Compound & Functional & Remark & Result \\
\hline
single Al adatom on single-layer WSe2 with its in-plane lattice constant expanded by 3% in both directions & transition-state theory on HSE06//r²SCAN+rVV10 with r²SCAN+rVV10's prefactor & the same calculation in r2SCAN+rVV10 missed its lab check on barriers; the program warned about an electronic state; may depend on the cell and k-mesh & hop frequency per pathway in the easiest direction at 25 °C 1.3e+07 s⁻¹; hop frequency per pathway in the easiest direction at 100 °C 1.7e+08 s⁻¹; hop frequency per pathway in the easiest direction at 250 °C 3.3e+09 s⁻¹; hop frequency per pathway in the easiest direction at 400 °C 1.7e+10 s⁻¹ \\
silicon adatom on niobium (110) & transition-state theory on RPBE with r²SCAN+rVV10's prefactor & the same calculation in r2SCAN+rVV10 missed its lab check on barriers & hop frequency per pathway in the easiest direction at 25 °C 19000 s⁻¹; hop frequency per pathway in the easiest direction at 100 °C 920000 s⁻¹; hop frequency per pathway in the easiest direction at 250 °C 7.9e+07 s⁻¹; hop frequency per pathway in the easiest direction at 400 °C 9.3e+08 s⁻¹ \\
sulfur adatom on aluminum (111) & transition-state theory on RPBE with r²SCAN+rVV10's prefactor & the same calculation in r2SCAN+rVV10 missed its lab check on barriers & hop frequency per pathway in the easiest direction at 25 °C 85000 s⁻¹; hop frequency per pathway in the easiest direction at 100 °C 3.1e+06 s⁻¹; hop frequency per pathway in the easiest direction at 250 °C 1.9e+08 s⁻¹; hop frequency per pathway in the easiest direction at 400 °C 1.8e+09 s⁻¹ \\
single Co adatom on W-substituted Ru(0001) (W in 1/4 of the top layer) & transition-state theory on RPBE with r²SCAN+rVV10's prefactor & not checked against measurements; the added element's arrangement is assumed & hop frequency per pathway in the easiest direction at 25 °C 1.6e+08 s⁻¹; hop frequency per pathway in the easiest direction at 100 °C 1.1e+09 s⁻¹; hop frequency per pathway in the easiest direction at 250 °C 1e+10 s⁻¹; hop frequency per pathway in the easiest direction at 400 °C 3.5e+10 s⁻¹ \\
lead adatom on rhodium (111) & transition-state theory on r²SCAN+rVV10 with PBEsol's prefactor & this method missed its lab check on barriers; the slab's magnetism may be an artefact & hop frequency per pathway in the easiest direction at 25 °C 2.6e+10 s⁻¹ \\
single Mn atom adsorbed on the distorted bare (100) surface of cubic TaN & transition-state theory on RPBE with rev-vdW-DF2's prefactor & the same calculation in r2SCAN+rVV10 missed its lab check on barriers; a soft, vacancy-free slab, unlike the real crystal & hop frequency per pathway in the easiest direction at 25 °C 1.9e+07 s⁻¹; hop frequency per pathway in the easiest direction at 100 °C 2e+08 s⁻¹; hop frequency per pathway in the easiest direction at 250 °C 2.8e+09 s⁻¹; hop frequency per pathway in the easiest direction at 400 °C 1.2e+10 s⁻¹ \\
a single Bi adatom on Hf(0001) & transition-state theory on PBEsol & the same calculation in r2SCAN+rVV10 missed its lab check on barriers & hop frequency per pathway in the easiest direction at 25 °C 2.3e+10 s⁻¹ \\
In adatom on clean wz-ZnO(10-10), single-adatom limit & transition-state theory on rev-vdW-DF2 with r²SCAN+rVV10's prefactor & the same calculation in r2SCAN+rVV10 missed its lab check on barriers & hop frequency per pathway in the easiest direction at 25 °C 1.6e+07 s⁻¹; hop frequency per pathway in the easiest direction at 100 °C 1.6e+08 s⁻¹; hop frequency per pathway in the easiest direction at 250 °C 2.2e+09 s⁻¹; hop frequency per pathway in the easiest direction at 400 °C 9.3e+09 s⁻¹ \\
a single Cr adatom on TiN(111), with a full layer of O in the places of the next N & transition-state theory on rev-vdW-DF2 with r²SCAN+rVV10's prefactor & the same calculation in r2SCAN+rVV10 missed its lab check on barriers; an idealized termination & hop frequency per pathway in the easiest direction at 25 °C 8.9e+07 s⁻¹; hop frequency per pathway in the easiest direction at 100 °C 6.8e+08 s⁻¹; hop frequency per pathway in the easiest direction at 250 °C 6.8e+09 s⁻¹; hop frequency per pathway in the easiest direction at 400 °C 2.4e+10 s⁻¹ \\
lone Cr ad-atom directly on NiAl(110), with no layer in between & transition-state theory on r²SCAN+rVV10 & this method missed its lab check on barriers & hop frequency per pathway in the easiest direction at 25 °C 7.3e+07 s⁻¹; hop frequency per pathway in the easiest direction at 100 °C 6.3e+08 s⁻¹; hop frequency per pathway in the easiest direction at 250 °C 7.4e+09 s⁻¹; hop frequency per pathway in the easiest direction at 400 °C 2.9e+10 s⁻¹ \\
a single Ta adatom on Cu(110) under 3% of biaxial compression & transition-state theory on r²SCAN+rVV10 & not checked against measurements; the adatom is metastable, as it's lower once it enters or rearranges the surface; the adatom is partly embedded, or the surface buckles under it; the prefactor is assumed, and may be tenfold off & hop frequency per pathway in the easiest direction at 25 °C 1.8e+06 s⁻¹; hop frequency per pathway in the easiest direction at 100 °C 3.5e+07 s⁻¹; hop frequency per pathway in the easiest direction at 250 °C 1.1e+09 s⁻¹; hop frequency per pathway in the easiest direction at 400 °C 7.2e+09 s⁻¹ \\
isolated Cr adatom on a 1T-PtSe2 monolayer & transition-state theory on rev-vdW-DF2 with r²SCAN+rVV10's prefactor & the same calculation in r2SCAN+rVV10 missed its lab check on barriers; a closer site of lower spin may have been missed & hop frequency per pathway in the easiest direction at 25 °C 8.5e+07 s⁻¹; hop frequency per pathway in the easiest direction at 100 °C 7.2e+08 s⁻¹; hop frequency per pathway in the easiest direction at 250 °C 8.3e+09 s⁻¹; hop frequency per pathway in the easiest direction at 400 °C 3.2e+10 s⁻¹ \\